Computed values

crystal, case, method, remark, result
bare Rh(111), "band of the antisymmetric C-H stretch of CH3 bonded to O (2 modes per cell) at the reacting site before the step OMe* → O* + CH3* (earlier: OMe is adsorbed alone), 1.0 nm² cell", rev-vdW-DF2, not checked against measurements, "integrated IR absorption intensity per cell, polarised along the surface normal 0.0 km/mol"
"HfO2(001) (monoclinic, hydroxylated, 7.6 bridging OH/nm²)", "band of the bend of OH bonded to two Hf and Mo (mixed with the bend of OH bonded to two Hf; the higher in wavenumber of 2 such; one mode per cell) at the reacting site after the step O-H* + MoO2Cl2 → O-MoO2Cl* + HCl, cell area 1.1 nm²", PBEsol, not checked against measurements; the product may have lower forms, "integrated IR absorption intensity per cell, polarised along the surface normal 51 km/mol"
(101)-oriented alpha-cristobalite SiO2 with 4.9 Q3 Si-OH surface sites per nm², "band of the antisymmetric deformation of CH3 bonded to C (4 modes per cell) at the reacting site after the step O-H* + Ru(EtCp)(dmpd) → O-Ru(dmpd)* + EtCpH (dmpd = 2,4-dimethylpentadienyl), cell area 1.6 nm²", PBEsol, "not checked against measurements; the product may have lower forms; rough, from few k-points", IR intensity per cell summed over both in-plane directions 35 km/mol
β-Si3N4(0001) with 6.0 NH2 and 6.0 NH per nm², "band of the symmetric N-H stretch of weakly hydrogen-bonded NH2 bonded to Hf and Si (one mode per cell) at the reacting site before the step N-Hf(NH2)(NEtMe)2* + NH3 → N-Hf(NH2)2(NEtMe)* + HNEtMe (earlier: Hf(NEtMe)4 binds at N-H and loses NEtMe as HNEtMe, then NH3 replaces the grafted group's NEtMe with NH2, releasing HNEtMe), 1.5 nm² cell", PBEsol, not checked against measurements, "integrated IR absorption intensity per cell, polarised along the surface normal 0.2 km/mol"
clean Mo(110), "band of the bend of CH bonded to two C and two Mo (mixed with the bend of CH bonded to two C and Mo; the 4th highest in wavenumber of 5 such; 2 modes per cell) at the reacting site after the step C5H5* → C5H4* + H* (earlier: Cp is adsorbed alone), cell area 1.1 nm²", PBEsol, not checked against measurements; the product may have lower forms, "integrated IR absorption intensity per cell, polarised along the surface normal 0.4 km/mol"
bare hexagonal La2O3(0001), "band of the antisymmetric deformation of CH3 bonded to Si (6 modes per cell) at the reacting site after the step SiMe3(NMe2) → SiMe3* + NMe2*, cell area 1.2 nm²", rev-vdW-DF2, not checked against measurements; the product may have lower forms, "integrated IR absorption intensity per cell, polarised along the surface normal 11 km/mol"
"Ge(100)-(2×1), with one OH and one H on each dimer, and every OH on the same side of the row", "band of the twist of CH2 bonded to C and N (mixed with the rock of CH3 bonded to C; the lower in wavenumber of 2 such; 2 modes per cell) at the reacting site after the step O-H* + Hf(NEtMe)4 → O-Hf(NEtMe)3* + HNEtMe, 1.3 nm² cell", rev-vdW-DF2, not checked against measurements; the product may have lower forms, "integrated IR absorption intensity per cell, polarised along the surface normal 0.8 km/mol"
bare Ir(111), "band of the bend of CH bonded to two C and Ir (the 2nd highest in wavenumber of 5 such; one mode per cell) at the reacting site after the step RuCp2 → Ru(C5H5)* + C5H5*, 1.0 nm² cell", PBEsol, not checked against measurements; the product may have lower forms, "integrated IR absorption intensity per cell, polarised along the surface normal 0.0 km/mol"
clean Ru(0001), "band of the Ru-F stretch of F bonded to Ru and W (mixed with the skeletal bend at W bonded to five F and three Ru; one mode per cell) at the reacting site before the step WF5* → WF4* + F* (earlier: WF6 dissociates at its bond to F), cell area 1.0 nm²", PBEsol, not checked against measurements, "integrated IR absorption intensity per cell, polarised along the surface normal 3.4 km/mol"
bare W(110), "band of the antisymmetric Mo-C stretch of C bonded to Mo and O (mixed with the skeletal bend at C bonded to Mo and O; 2 modes per cell) at the reacting site after the step Mo(CO)6 → Mo(CO)5* + CO*, 1.1 nm² cell", rev-vdW-DF2, not checked against measurements; the product may have lower forms, "integrated IR absorption intensity per cell, polarised along the surface normal 0.7 km/mol"
otherwise H-passivated Si(001)-(2×1) surface, "band of the C-H stretch of CH bonded to C and Si (2 modes per cell) at the reacting site after the step C2H2(g) → C2H2* (at the two atoms of one dimer (bare Si and bare Si)), cell area 2.4 nm²", r²SCAN+rVV10, not checked against measurements; the product may have lower forms, "integrated IR absorption intensity per cell, polarised along the surface normal 16 km/mol"
hydroxylated α-Al2O3(0001) slab bearing 15.3 bridging OH per square nanometer of surface, "band of the bend of OH bonded to two Al (the highest in wavenumber of 3 such; 2 modes per cell) at the reacting site after the step O-H* + (O)2HfCl2* → (O)3HfCl* + HCl (earlier: HfCl4 binds at O-H and loses Cl as HCl, then the grafted group loses Cl as HCl to another O-H), cell area 1.4 nm²", PBEsol, not checked against measurements; the product may have lower forms, "integrated IR absorption intensity per cell, polarised along the surface normal 5.7 km/mol"